First-principles data

SbZn5 (space group R32, rhombohedral)
functional: PET-OMat-S (machine-learned potential)
cell volume per atom: 19.6 A^3/atom